MoCa3O6 [R-3]; hybrid DFT (HSE06); calculated smallest valence-to-conduction band separation at the same k-point 4.11 eV; calculated E_gap with SO coupling 4.10 eV; crystallographic density Dx 3.76 g/cm³; energy above the convex hull of competing phases -6 meV atom⁻¹
Nd2O5C [Cmcm]; hybrid DFT (HSE06) (remark: 4f levels left out); calculated smallest valence-to-conduction band separation at the same k-point 5.53 eV; calculated E_gap with SO coupling 5.52 eV
Ga3CuP2Se2 [P-4m2]; hybrid DFT (HSE06); calculated smallest valence-to-conduction band separation at the same k-point 1.63 eV
IO3 [P-1]; hybrid DFT (HSE06); calculated smallest valence-to-conduction band separation at the same k-point 3.52 eV
Ga4HgAs4S [R3m]; hybrid DFT (HSE06); calculated smallest valence-to-conduction band separation at the same k-point 1.15 eV
InCuGeS4 [I-4]; r2SCAN+rVV10; calculated smallest valence-to-conduction band separation at the same k-point 1.58 eV
NbInSr2O6 [P21/c]; hybrid DFT (HSE06); calculated smallest valence-to-conduction band separation at the same k-point 5.44 eV
Zr3SiO8 [I-42m]; hybrid DFT (HSE06); calculated smallest valence-to-conduction band separation at the same k-point 5.91 eV; crystallographic density Dx 5.59 g/cm³; energy above the convex hull of competing phases 55 meV atom⁻¹